First-principles data

| compound | space group | theory | result |
|---|---|---|---|
| Nb2Si3C5 | R3m | PBE | density of states within about 0.2 eV of the Fermi level 0.239 states/eV per atom |
| NaWO2 | R-3m, #166 | r2SCAN | density of states within about 0.2 eV of the Fermi level 0.208 states/eV per atom; mean Fermi velocity 7.262 10⁵ m/s |